First-principles data

We ran r²SCAN on MnIr4 (I4/m) and found that its minimum Mn–Ir interatomic distance is 2.69 Å. When BaY4In5 (P4/mmm) is calculated with r²SCAN, the minimum Y–In interatomic distance is 3.22 Å and the minimum Ba–In interatomic distance is 3.67 Å. We ran r²SCAN on Cs2RuCl2F4 (Fmmm) and found that its minimum Ru–F interatomic distance is 1.89 Å, its minimum Ru–Cl interatomic distance is 2.34 Å and its minimum Cs–F interatomic distance is 3.26 Å. When RbScVBr6 (P-31c) is calculated with r²SCAN+U+rVV10, the minimum Sc–Br interatomic distance is 2.65 Å, the minimum V–Br interatomic distance is 2.65 Å and the minimum Rb–Br interatomic distance is 3.37 Å. When Hf2Ir3In2 (R-3m) is calculated with r²SCAN, the minimum Hf–Ir interatomic distance is 2.71 Å and the minimum Ir–In interatomic distance is 2.78 Å. When Hf4AuAlC2 (P-6m2) is calculated with r²SCAN, the minimum Hf–C interatomic distance is 2.27 Å, the minimum Hf–Au interatomic distance is 2.93 Å and the minimum Hf–Al interatomic distance is 2.99 Å. When VNiPt4 (Cmmm) is calculated with r²SCAN, the minimum Ni–Pt interatomic distance is 2.59 Å and the minimum V–Pt interatomic distance is 2.59 Å. We ran r²SCAN on La3Pt8Ga3 (C2/m) and found that its minimum Pt–Ga interatomic distance is 2.49 Å and its minimum La–Pt interatomic distance is 2.97 Å.